First-principles data

Task: estimate the r2SCAN on HSE06 geometries result for silicon-site chromium in β-trisilicon tetranitride (#176) (+1 charge state, S = 1/2, symmetry close to Cs).
Answer: net unpaired spin on all chromium atoms combined 1.11 electrons, net unpaired spin on all nitrogen atoms combined -0.16 electrons and net unpaired spin on all silicon atoms combined 0.05 electrons

Task: estimate the HSE06 hybrid DFT result for interstitial Cr in diamond cubic Si (Fd-3m) (charge +1, spin 5/2, about Td symmetry).
Answer: net unpaired spin on all chromium atoms combined 3.96 electrons and net unpaired spin on all silicon atoms combined 1.03 electrons

Q: What does r2SCAN on HSE06 geometries give for hafnium-site chromium in monoclinic hafnium(IV) oxide (#14) (spin-1 center in the +2 charge state, symmetry close to C1) (remark: a lower, rearranged state exists)?
A: The net unpaired spin on all chromium atoms combined is 1.12 electrons, the net unpaired spin on all hafnium atoms combined is -0.01 electrons and the net unpaired spin on all oxygen atoms combined is 0.89 electrons.